(001) Fe₅SiB₂ surface [I4/mcm]; r²SCAN; work function 4.69 eV